Simulation summary

Si(001)-(2×1)-H surface with the in-plane lattice strained −3.0% from its unstrained value, reaction Ge2H6(g) + H* → GeH3* + GeH4(g) (exchange with a surface group; the two bonds swap partners) at a surface Si atom, in-plane supercell area 2.22 nm² | transition-state theory on HSE06-D3(BJ)//r²SCAN+rVV10 (remark: not checked against measurements; a lower path may exist) | decadic logarithm of the rate per available site in 1/s, from the gas phase over the barrier, at 1 Torr and 400 °C -14.2 | decadic logarithm of the rate per available site in 1/s, from the gas phase over the barrier, at 1 Torr and 600 °C -10.2 | decadic logarithm of the rate per available site in 1/s, from the gas phase over the barrier, at 1 Torr and 800 °C -7.7 | decadic logarithm of the rate per available site in 1/s, from the gas phase over the barrier, at 1 Torr and 1000 °C -5.9 | log10 k<sub>ads</sub>→TS (k in s⁻¹) at 400 °C -6.5 | log10 k<sub>ads</sub>→TS (k in s⁻¹) at 600 °C -1.9
hydroxylated α-cristobalite SiO<sub>2</sub>(101) with 4.9 single silanols per nm², reaction O-H* + PO(OMe)3 → O-PO(OMe)2* + MeOH (first ligand exchange), in-plane supercell area 1.63 nm² | transition-state theory on HSE06-D3(BJ)//r²SCAN+rVV10 (remark: r2SCAN+rVV10 missed its lab check on barriers) | decadic logarithm of the rate per available site in 1/s, from the gas phase over the barrier, at 1 Torr and 200 °C -10.2 | decadic logarithm of the rate per available site in 1/s, from the gas phase over the barrier, at 1 Torr and 300 °C -8.7 | decadic logarithm of the rate per available site in 1/s, from the gas phase over the barrier, at 1 Torr and 400 °C -7.6 | log10 k<sub>ads</sub>→TS (k in s⁻¹) at 100 °C -14.7 | log10 k<sub>ads</sub>→TS (k in s⁻¹) at 200 °C -9.2 | log10 k<sub>ads</sub>→TS (k in s⁻¹) at 300 °C -5.6